DFT results

the reactant complex of the gas-phase abstraction Rh(EtCp)(chd) + OH → Rh(cyclo[C(CH2CH2)CHCHCHCH])(chd) + H2O (doublet; chd: 1,3-cyclohexadiene) was studied in PBE0-D3(BJ)//ωB97X-D3(BJ) (remark: not checked against measurements), where its enthalpy at 298 K relative to the separated reactants equals -68.3 kJ/mol. the reactant-side complex in the gas-phase protolytic ligand exchange HfF<sub>4</sub> + (CH<sub>3</sub>)<sub>3</sub>CNH<sub>2</sub> → Hf((CH<sub>3</sub>)<sub>3</sub>CNH)F<sub>3</sub> + HF (singlet state) was studied in ωB97M-V//ωB97X-D3(BJ) (remark: not checked against measurements), where its enthalpy at 298 K relative to the separated reactants equals -113.1 kJ/mol. the reactant complex of the gas-phase ligand exchange AlH(CH3)2 + Si(CH3)3(N(CH3)2) → AlH(N(CH3)2)(CH3) + Si(CH3)4 (singlet state) was studied in r²SCAN-D4//ωB97X-D3(BJ) (remark: not checked against measurements), where its enthalpy at 298 K relative to the separated reactants equals -109.0 kJ/mol. Within ωB97M-V//ωB97X-D3(BJ), the prereaction complex for gas-phase formation of Nb(CH<sub>3</sub>S)Cl<sub>4</sub> and HCl from NbCl<sub>5</sub> and CH<sub>3</sub>SH by protonolysis (singlet state) (remark: not checked against measurements) is found to have an enthalpy at 298 K relative to the separated reactants of -67.1 kJ/mol.